formula; space group; case; method; remark; result
Ga3AlPAs3; #156; -; PET-OMat-S (machine-learned potential); -; compression modulus 65 GPa
Mg2Hg2ZnSe5; #44; -; DFT-PBEsol; -; frequency of the lowest Γ-point optical mode (negative values denote imaginary frequencies) 21.75 cm-1
LaBi2; Cmce; -; SevenNet-l3i5 (machine-learned potential); without LO-TO splitting; highest optical phonon frequency at Γ 109 cm-1
Zn6IrPt; #123; -; DFT-r2SCAN; -; "D_calc 11.72 g cm⁻³; average nearest-neighbor distance ⟨d_NN⟩ 2.619 angstrom; lattice parameter along the a axis 3.704 angstrom; lattice constant c 8.050 angstrom; average of the 12 shortest interatomic distances from the Zn site 2.696 angstrom"
CsMnO2; Fd-3m; -; DFT (LDA); -; "N(E) within ~0.2 eV of E_F 0.549 states/eV per atom; spin polarization ratio near the Fermi energy -3.93 %; largest atomic spin magnetic moment 3.400 μB"
AgPd2Zn; #123; initial space group P4/mmm; DFT (LDA); without LO-TO splitting; highest optical phonon frequency at Γ 230 cm-1
Y3RuPb3Ge2; #189; -; DFT-PBEsol; -; frequency of the lowest Γ-point optical mode (negative values denote imaginary frequencies) 68.51 cm-1
Co2CuSn; #225; -; r2SCAN+rVV10; -; "N(E) within ~0.2 eV of E_F 0.658 states/eV per atom; ⟨v_F⟩ 3.169 10⁵ m/s"